First-principles data

BaHfS3 in C2/m was studied in r2SCAN meta-GGA, where its hole eff. mass (directional harmonic avg.) equals 0.555 m0. CdO in R3m (-1% uniaxial strain along [0001]) was studied in PET-OMat-S+D3(BJ) (machine-learned potential), where its minimum optical phonon frequency ω_min at the Γ point (imaginary modes negative) equals 46.26 1/cm.